| Crystal | Space group | System | Theory | Remark | Work function [eV] |
|---|---|---|---|---|---|
| Zr2PtGe | P21/m | (010) surface, 7.8 Å film | DFT (LDA) | - | 4.1 |
| Ag6Al | - | (101) film, about 9 Å thick ({771} on the underlying cubic axes) | DFT-HSE06 | - | 4.1 |
| Pd2Ni3GeSi3(010) slab | Amm2, no. 38 | film 10.7 angstroms in thickness | HSEsol | - | 4.9 |
| Ti2GaN | - | slab cut parallel to the (11-20) plane, about 9 Å thick, orientation given in the ordered crystal's axes, with hafnium in place of the outermost titanium | DFT-r2SCAN | doubtful | 3.4 |